First-principles data

We ran ωB97M-V//r2SCAN+rVV10 on an inhibitor layer of aniline (bound by aniline + OH* → C6H6N* + H2O) on GaN(0001), with OH on three in four of the top Ga atoms and H2O on the rest (1.05 nm² cell) (remark: r2SCAN+rVV10 missed its lab check on layers' densities and losses; sensitive to the site; some protons have moved; the slab has a lower form; this layer may not form) and found that its reaction energy per additional molecule on increasing the coverage from 0 to 1 nm⁻² is -0.04 eV.

We ran optB88-vdW//r2SCAN+rVV10 on an inhibitor layer of 2,2,6,6-tetramethyl-3,5-heptanedione (enol) (bound by Hthd → C11H19O2* + ½ H2) on clean TiN(100) (surface cell area 1.78 nm²) (remark: r2SCAN+rVV10 missed its lab check on layers' densities and losses) and found that its reaction energy per additional molecule on increasing the coverage from 0 to 0.6 nm⁻² is -2.51 eV.

We ran rev-vdW-DF2//r2SCAN+rVV10 on an inhibitor layer of (tert-butyl)(dimethylamino)dimethylsilane (bound by SiMe2(tBu)(NMe2) → SiC8H20N* + ½ H2) on clean tungsten (110) surface (surface cell area 1.48 nm²) (remark: r2SCAN+rVV10 missed its lab check on layers' densities and losses; its electronic state is in doubt) and found that its reaction energy per additional molecule on increasing the coverage from 0 to 0.7 nm⁻² is -1.33 eV.

When an inhibitor layer of 1-hexene (bound by BuCHCH2 → BuCHCH2*) on clean molybdenum (110) surface (surface cell area 1.54 nm²) is calculated with r2SCAN+rVV10 (remark: this method missed its lab check on layers' densities and losses; another form of the layer is likelier), the reaction energy per additional molecule on increasing the coverage from 0 to 0.7 nm⁻² is -2.40 eV.

When an inhibitor layer of butanethiol (bound by BuSH → C4H9S* + H*, opening a bond of the surface) on Si₀.₅Ge₀.₅(100) with OH on each dimer's Si and H on its Ge, on alternate sides of the row (surface cell area 1.22 nm²) is calculated with optB88-vdW//r2SCAN+rVV10 (remark: r2SCAN+rVV10 missed its lab check on layers' densities and losses; this layer may not form), the reaction energy per additional molecule on increasing the coverage from 0 to 0.8 nm⁻² is -0.99 eV.

When an inhibitor layer of FC6H4NH2 (bound by FC6H4NH2 + OH* → C6H5NF* + H2O) on amorphous HfO₂ with 6.7 OH/nm² (surface cell area 1.19 nm²) is calculated with optB88-vdW//r2SCAN+rVV10 (remark: r2SCAN+rVV10 missed its lab check on layers' densities and losses; one patch of a glass that a learned potential made), the reaction energy per additional molecule on increasing the coverage from 0 to 0.8 nm⁻² is 0.24 eV.

When an inhibitor layer of butanethiol (bound by BuSH → C4H9S* + ½ H2) on clean copper (100) surface (surface cell area 1.01 nm²) is calculated with optB88-vdW//r2SCAN+rVV10 (remark: r2SCAN+rVV10 missed its lab check on layers' densities and losses), the reaction energy per additional molecule on increasing the coverage from 0 to 1 nm⁻² is -1.70 eV.

When an inhibitor layer of butylphosphonic acid (bound by BuPO3H2 → PC4H10O3* + ½ H2) on clean platinum (111) surface (surface cell area 1.67 nm²) is calculated with optB88-vdW//r2SCAN+rVV10 (remark: r2SCAN+rVV10 missed its lab check on layers' densities and losses; this form may be reached only by further steps), the reaction energy per additional molecule on increasing the coverage from 0 to 0.6 nm⁻² is -0.89 eV.

When an inhibitor layer of ethanol (bound by EtOH → C2H5O* + ½ H2) on clean c-TaN(100), distorted (surface cell area 1.54 nm²) is calculated with RPBE//r2SCAN+rVV10 (remark: r2SCAN+rVV10 missed its lab check on layers' densities and losses; its electronic state is in doubt), the reaction energy per additional molecule on increasing the coverage from 0 to 0.6 nm⁻² is -1.01 eV.

We ran rev-vdW-DF2//r2SCAN+rVV10 on an inhibitor layer of (dimethylamino)trimethylsilane (bound by SiMe3(NMe2) → SiC5H14N* + ½ H2) on bare W₂N(001) (tetragonal, β-Mo₂N-type) (surface cell area 1.46 nm²) (remark: r2SCAN+rVV10 missed its lab check on layers' densities and losses; its electronic state is in doubt; the slab has a lower form) and found that its reaction energy per additional molecule on increasing the coverage from 0 to 0.7 nm⁻² is -1.74 eV.